With SevenNet-0 (machine-learned potential), we obtain for neutral boron at an interstitial site in Y2LaMg5 [I4/mmm, tetragonal] (40-atom supercell, referenced to the pure elements) a formation energy of 0.20 eV.

Calculations on a (110) slab of AuPtCa2 [P21/m, monoclinic] (film thickness 10.2 Å) with r2SCAN+SOC yield a surface energy of 1.10 J/m².

Calculations on silver at the copper position (next to 4 Cu, 4 Mg and 4 Pd) in Cu3Pd3Mg2 [Pmmm, orthorhombic] (1 of 12 replaced) with HSE06 yield a density of states within about 0.4 eV of the Fermi level of 0.180 states/eV per atom.

With TM, we obtain for a (001) slab of pyrite-type ZnO2 (film thickness 9.8 Å) an electron affinity of 3.04 eV.

With r2SCAN, we obtain for the (010) surface of BeZnS2 [Pmc21] (6.3 Å film) an electron affinity of 2.63 eV.

With PBEsol+SOC, we obtain for NiSeO4 [Cmcm, orthorhombic] a largest spin moment on one atom of 1.585 μB and a largest orbital moment on one atom, in size of 0.166 μB.

With PBEsol, we obtain for a (010) slab of AuBa2N2 [C2/c, monoclinic] (film thickness 4.3 Å) an ionization energy of 1.84 eV.

Calculations on a (10-10) slab of Co3Ru [P-3m1, trigonal] (film thickness 8.9 Å) with HSE06 (remark: doubtful: it includes the strain energy of another functional's geometry) yield a surface energy of 2.10 J/m².

Calculations on barium at the cesium position in WNaCs2F6 [Fm-3m, cubic] (1 of 6 replaced) with r2SCAN yield a lattice constant a of 8.776 Å, a mean distance from the doped site to its 12 nearest neighbours of 2.874 Å and a change in volume per atom of -1.343 %.

Calculations on neutral lithium at an interstitial site in AlGa3Mg2O8 [C2/m, monoclinic] (simulation box of 28 atoms) with r2SCAN yield a largest shift of a host atom of 0.237 Å.

Calculations on a neutral Rh-on-Cu antisite (4-fold site) in Rh3Cu3S8 [R-3m] (28-atom cell, from the pure elements) with SevenNet-l3i5 (machine-learned potential) yield a formation energy of -0.47 eV.

Calculations on cadmium at the aluminum position (next to 6 Al and 6 V) in Al3V2 [P4/m, tetragonal] (1 of 18 replaced) with HSE06 yield a substitution energy of 1.23 eV.